{"formula": "Al2Ni3As", "sg": "R-3m", "xc": "r2SCAN", "remark": "doubtful: the average over energy may be far from the value at the Fermi level itself, and can even change the other way", "N(E) within ~0.2 eV of EF [states/eV per atom]": 0.401}